Calculated properties

Q: What does r2SCAN on r2SCAN+rVV10 geometries give for a C atom (bonded to H, N and 2 C; one of 2 alike) of intact adsorbed SiH3(NiPr2) on clean TiN(100) surface (adsorbate coverage of 0.86 per nm²) (remark: the hole is probably overscreened in this small cell)?
A: The Bader charge on C in the core-hole state, including the charge of the hole is -0.72 e and the Bader electrons gained by the adsorbate upon core-hole creation (overestimates the charge transfer) is 0.40.

Task: estimate the DFT-r2SCAN result for C substituting for Si at the (001) stacking fault in titanium disilicide (Fddd) (R = 1/4[110], b < a < c setting).
Answer: Bader charge of C at the site nearest the fault plane -2.61 e, nearest-neighbor distance of C on the site nearest the fault plane 1.878 Å, carbon Bader net charge away from the fault (bulk-like site) -1.52 e, nearest-neighbor distance of C far from the fault 2.085 Å and V_rel (far from the fault) -6.6 Å3

Task: estimate the r2SCAN on r2SCAN+rVV10 geometries result for a C atom (bonded to 3 H and Si; one of 3 alike) of intact adsorbed SiMe3Cl on Ir(111), with a quarter layer of O in fcc hollows (2×2) (coverage 0.98 per nm²) (remark: at best metastable, as a reacted form is lower).
Answer: Q_Bader of C (ground state) -0.70 e and initial-state C 1s CLS range over like atoms (max − min) 0.18 eV

Q: What does r2SCAN on r2SCAN+rVV10 geometries give for a C atom (bonded to H and 2 C; one of 2 alike) of intact adsorbed Pt(MeCp)Me3 on clean Si(100)-p(2×2) with buckled dimers (adsorbate coverage of 0.85 per nm²) (remark: partly dissociated, with a bond stretched by over 18%; at best metastable, as a reacted form is lower)?
A: The Q_Bader of C (ground state) is 0.01 e and the initial-state C 1s CLS range over like atoms (max − min) is 0.21 eV.

Q: What does r2SCAN on r2SCAN+rVV10 geometries give for a C atom (in C8H10O2Ru; bonded to 2 H, C and Ru; one of 2 alike) of the adsorbed product of the step Ru(dmbd)(CO)3 → Ru(dmbd)(CO)2* + CO* (dmbd = 2,3-dimethylbutadiene) on bare Mo(110) (coverage 0.89 per nm²) (remark: the product may have lower forms)?
A: The Q_Bader of C (ground state) is -0.14 e, the Bader charge on C in the core-hole state, including the charge of the hole is -1.18 e, the Bader electrons gained by the adsorbate upon core-hole creation (overestimates the charge transfer) is 0.90 and the initial-state C 1s CLS range over like atoms (max − min) is 0.10 eV.

Q: What does r2SCAN on r2SCAN+rVV10 geometries give for a C atom (bonded to 3 H and C; one of 4 alike) of gaseous tetrakis(ethylmethylamido)zirconium (Zr(NEtMe)4) (isolated-molecule calculation)?
A: The Q_Bader of C (ground state) is 0.09 e and the Bader charge on C in the core-hole state, including the charge of the hole is -1.10 e.

Task: estimate the r2SCAN on r2SCAN+rVV10 geometries result for a C atom (bonded to H and 2 C, and to Si of the surface; C-C 1.47 to 1.57 Å, C-surface Si 1.95 Å) of intact adsorbed aniline on clean β-Si₃N₄(0001) surface (adsorbate coverage of 0.67 per nm²) (remark: the surface is metastable, as it has a lower form).
Answer: Q_Bader of C (ground state) -0.56 e, Bader charge on C in the core-hole state, including the charge of the hole -1.32 e and Bader electrons gained by the adsorbate upon core-hole creation (overestimates the charge transfer) 0.42

Q: What does r2SCAN on r2SCAN+rVV10 geometries give for a C atom (bonded to O and Mn; one of 10 alike) of gaseous dimanganese decacarbonyl (Mn2(CO)10) (isolated-molecule calculation)?
A: The Q_Bader of C (ground state) is 0.95 e, the Bader charge on C in the core-hole state, including the charge of the hole is 0.36 e and the initial-state C 1s CLS range over like atoms (max − min) is 0.23 eV.

Task: estimate the r2SCAN on r2SCAN+rVV10 geometries result for a C atom (in C8H21HfO4; bonded to 3 H and C; C-C 1.51 Å; one of 2 alike) of reacted Hf(OEt)4 (turned into C8H21HfO4 (with H from the slab, on O)) on α-cristobalite SiO₂(101) slab with single (Q3) silanols at a coverage of 4.9 nm⁻² (adsorbate coverage of 0.61 per nm²) (remark: other products may be lower).
Answer: Q_Bader of C (ground state) 0.04 e, Bader charge on C in the core-hole state, including the charge of the hole -1.12 e, Bader electrons gained by the adsorbate upon core-hole creation (overestimates the charge transfer) 0.06 and initial-state C 1s CLS range over like atoms (max − min) 0.08 eV

Q: What does r2SCAN on r2SCAN+rVV10 geometries give for a C atom (bonded to 3 H and C) of intact adsorbed EtSH on clean RuAl(110) surface (adsorbate coverage of 1.00 per nm²) (remark: at best metastable, as a reacted form is lower)?
A: The Q_Bader of C (ground state) is 0.06 e.

Task: estimate the r2SCAN on r2SCAN+rVV10 geometries result for a C atom (in C8H10O2Ru; bonded to 2 H, C and Ru; one of 2 alike) of the adsorbed product of the step Ru(dmbd)(CO)3 → Ru(dmbd)(CO)2* + CO* (dmbd = 2,3-dimethylbutadiene) on pristine Pt(111) (adsorbate coverage of 0.94 per nm²) (remark: the program warned about the relaxation's electronic state; the product may have lower forms).
Answer: Q_Bader of C (ground state) -0.11 e, Bader charge on C in the core-hole state, including the charge of the hole -1.21 e and Bader electrons gained by the adsorbate upon core-hole creation (overestimates the charge transfer) 0.80

Q: What does r2SCAN on r2SCAN+rVV10 geometries give for a C atom (in C8H11O2Si; bonded to 3 H and O; one of 2 alike) of the adsorbed product of the step O-H* + SiPh(OMe)3 → O-SiPh(OMe)2* + MeOH on hydroxylated α-Al2O3(0001), with 15.3 bridging OH per nm² (coverage 0.73 per nm²) (remark: the product may have lower forms)?
A: The Q_Bader of C (ground state) is 0.52 e, the Bader charge on C in the core-hole state, including the charge of the hole is -0.57 e, the Bader electrons gained by the adsorbate upon core-hole creation (overestimates the charge transfer) is 0.09 and the initial-state C 1s CLS range over like atoms (max − min) is 0.24 eV.

Task: estimate the r2SCAN on r2SCAN+rVV10 geometries result for a C atom (bonded to H, 2 C and Co; one of 5 alike) of intact adsorbed CoCp(CO)2 on bare CoSi2(111), ending in a Si-Co-Si trilayer (coverage 0.91 per nm²) (remark: partly dissociated, with a bond stretched by over 18%).
Answer: Q_Bader of C (ground state) -0.12 e, Bader charge on C in the core-hole state, including the charge of the hole -1.25 e, Bader electrons gained by the adsorbate upon core-hole creation (overestimates the charge transfer) 0.76 and initial-state C 1s CLS range over like atoms (max − min) 0.33 eV

Q: What does DFT-r2SCAN give for a substitutional carbon atom next to the fluorine interstitial in diamond-cubic germanium (at the measured lattice, charge -1, atom: C with 4 Ge at 2.08 to 2.13 Å and 1 F at 2.67 Å, part of the defect)?
A: The QTAIM atomic charge of C in the ground state is -1.14 e.

Task: estimate the r2SCAN on r2SCAN+rVV10 geometries result for a C atom (bonded to 3 H and C; C-C 1.51 Å) of gaseous N,N'-dimethyl-2,4-pentanediimine (enamine) (Hnacnac) (isolated-molecule calculation).
Answer: Q_Bader of C (ground state) 0.00 e and Bader charge on C in the core-hole state, including the charge of the hole -1.12 e

Q: What does r2SCAN on r2SCAN+rVV10 geometries give for a C atom (bonded to 3 H and C) of gaseous (1,3-cyclohexadiene)(methylcyclopentadienyl)iridium (Ir(MeCp)(chd)) (isolated-molecule calculation)?
A: The Q_Bader of C (ground state) is 0.03 e and the Bader charge on C in the core-hole state, including the charge of the hole is -1.13 e.

Task: estimate the r2SCAN on r2SCAN+rVV10 geometries result for a C atom (bonded to 2 H, N and C; one of 2 alike) of intact adsorbed ethylenediamine on bare Cu(111) (coverage 1.14 per nm²) (remark: the hole is probably overscreened in this small cell).
Answer: Bader charge on C in the core-hole state, including the charge of the hole -0.77 e and Bader electrons gained by the adsorbate upon core-hole creation (overestimates the charge transfer) 0.47

Task: estimate the r2SCAN on r2SCAN+rVV10 geometries result for a C atom (bonded to H and 2 C; one of 2 alike) of gaseous bis(acetylacetonato)palladium (Pd(acac)2) (isolated-molecule calculation).
Answer: Q_Bader of C (ground state) 0.03 e and Bader charge on C in the core-hole state, including the charge of the hole -1.26 e

Q: What does r2SCAN on r2SCAN+rVV10 geometries give for a C atom (in C4H10Al; bonded to 2 H, C and Al; C-C 1.54 Å, C-Al 2.01 Å) of reacted AlEt3 (split into C4H10Al (on O) and C2H5 (on Ga)) on amorphous InGaZnO4 with 6.9 OH per nm² (coverage 0.86 per nm²) (remark: one small patch, and a learned potential made the glass; the surface is metastable, as it has a lower form; other products may be lower)?
A: The Q_Bader of C (ground state) is -0.55 e, the Bader charge on C in the core-hole state, including the charge of the hole is -1.26 e and the Bader electrons gained by the adsorbate upon core-hole creation (overestimates the charge transfer) is 0.11.

Q: What does r2SCAN on r2SCAN+rVV10 geometries give for a C atom (in CH3; bonded to 3 H, and to N of the surface) of reacted InMe3 (split into CH3In (on Ga and N), CH3 (on N) and CH3 (on Ga)) on clean GaN(101̄0) surface (adsorbate coverage of 1.01 per nm²) (remark: other products may be lower)?
A: The Q_Bader of C (ground state) is 0.28 e, the Bader charge on C in the core-hole state, including the charge of the hole is -0.79 e and the Bader electrons gained by the adsorbate upon core-hole creation (overestimates the charge transfer) is 0.55.

Q: What does DFT-r2SCAN give for carbon incorporated on the sulfur sublattice next to carbon incorporated on the sulfur sublattice in 2H-molybdenum disulfide (P6₃/mmc) (2H polytype, at the measured lattice, charge 0, atom: C with 1 C at 1.72 Å and 3 Mo at 2.02 to 2.03 Å, part of the defect)?
A: The QTAIM atomic charge of C in the ground state is -0.79 e.

Q: What does r2SCAN on r2SCAN+rVV10 geometries give for a C atom (in C8H25N4Sn; bonded to 3 H and N; one of 8 alike) of reacted Sn(NMe2)4 (turned into C8H25N4Sn (with H from the slab, on Hf and O)) on amorphous HfO2 with 6.7 OH per nm² (coverage 0.84 per nm²) (remark: one small patch, and a learned potential made the glass; other products may be lower)?
A: The Q_Bader of C (ground state) is 0.35 e, the Bader charge on C in the core-hole state, including the charge of the hole is -0.72 e, the Bader electrons gained by the adsorbate upon core-hole creation (overestimates the charge transfer) is 0.12 and the initial-state C 1s CLS range over like atoms (max − min) is 0.61 eV.

Q: What does r2SCAN on r2SCAN+rVV10 geometries give for a C atom (in C3H7O; bonded to 3 H and C; one of 2 alike) of reacted acetone (turned into C3H7O (with H from the slab, on Ru)) on Ru(0001), with a full layer of H in fcc hollows (coverage 0.99 per nm²) (remark: other products may be lower; the hole is probably overscreened in this small cell)?
A: The Bader charge on C in the core-hole state, including the charge of the hole is -1.13 e and the Bader electrons gained by the adsorbate upon core-hole creation (overestimates the charge transfer) is 0.32.

Q: What does r2SCAN on r2SCAN+rVV10 geometries give for a C atom (bonded to H and 2 C, and to Rh of the surface; one of 2 alike) of intact adsorbed MgCp2 on pristine Rh(111) (adsorbate coverage of 1.01 per nm²) (remark: partly dissociated, with a bond stretched by over 18%; at best metastable, as a reacted form is lower)?
A: The Q_Bader of C (ground state) is -0.07 e, the Bader charge on C in the core-hole state, including the charge of the hole is -1.18 e, the Bader electrons gained by the adsorbate upon core-hole creation (overestimates the charge transfer) is 0.81 and the initial-state C 1s CLS range over like atoms (max − min) is 0.11 eV.